First-principles data

CF5NS2 (P-1), (131)-oriented surface / r2SCAN+rVV10 / surface energy γ: 0.13 J/m²
lithium silver fluoride (Li2AgF5) (C2/c), (001)-oriented surface / r2SCAN (remark: perhaps lowered by a distortion) / surface energy γ: 0.32 J/m²
rubidium strontium chloride (RbSrCl3) (R-3), (01-12)-oriented surface / r2SCAN+rVV10 / surface energy γ: 0.26 J/m²
Co5B16 (Pmma), (011) surface, no spin / r2SCAN / surface energy γ: 2.46 J/m²
Fe8Al intermetallic (I4/mmm), (110)-oriented surface / r2SCAN / surface energy γ: 2.27 J/m²
P2PtSi3 (P1), (10-1)-oriented surface / r2SCAN (remark: may be polar) / surface energy γ: 1.43 J/m²
magnesium scandium chromium sulfide (MgScCrS4) (Imma), (121)-oriented surface / r2SCAN (remark: may be polar) / surface energy γ: 0.80 J/m²
Ho2Th (Immm), (010) surface / r2SCAN / surface energy γ: 1.11 J/m²